Simulation summary

Task: estimate the r2SCAN+rVV10 with HSE06 band edges result for Pnnm In4Se3(010) on Pm-3m Mg3NF3(100).
Answer: hole barrier from In4Se3 into Mg3NF3 2.21 eV and electron barrier from Mg3NF3 into In4Se3 -2.65 eV

Q: What does r2SCAN+rVV10 with HSE06 band edges give for a Fm-3m BaF2(111)/P6_3/mmc WS2(0001) heterostructure?
A: The hole barrier from BaF2 into WS2 is -3.95 eV and the electron barrier from WS2 into BaF2 is 3.38 eV.

Q: What does r2SCAN+rVV10 with HSE06 band edges give for P63/mmc Zr2N2S(0001) on Pm-3m Na3OCl(100)?
A: The hole barrier from Zr2N2S into Na3OCl is 1.99 eV and the electron barrier from Na3OCl into Zr2N2S is -0.24 eV.

Q: What does r2SCAN+rVV10 with HSE06 band edges give for an Ia-3 Sc2O3(110)/P-4m2 AlGaAs2(112) [zincblende (110)] heterostructure?
A: The hole barrier from Sc2O3 into AlGaAs2 is -3.19 eV and the electron barrier from AlGaAs2 into Sc2O3 is 0.74 eV.

Task: estimate the r2SCAN+rVV10 with HSE06 band edges result for an I-42d CuGaS2(110)/F-43m GaP(110) heterostructure.
Answer: hole barrier from CuGaS2 into GaP -0.18 eV and electron barrier from GaP into CuGaS2 -0.21 eV

Q: What does r2SCAN+rVV10 with HSE06 band edges give for a Fm-3m SrTe(100)/F-43m AlAs(110) heterostructure?
A: The hole barrier from SrTe into AlAs is 0.08 eV and the electron barrier from AlAs into SrTe is 0.30 eV.

Task: estimate the r2SCAN+rVV10 with HSE06 band edges result for a R-3m NaScO2(0001)/P-43m Cu3VS4(110) heterostructure.
Answer: hole barrier from NaScO2 into Cu3VS4 -1.46 eV and electron barrier from Cu3VS4 into NaScO2 2.33 eV

Q: What does r2SCAN+rVV10 with HSE06 band edges give for a F-43m VFeSb(110)/Pna2_1 LiB3O5(100) heterostructure?
A: The hole barrier from VFeSb into LiB3O5 is 5.44 eV and the electron barrier from LiB3O5 into VFeSb is -1.54 eV.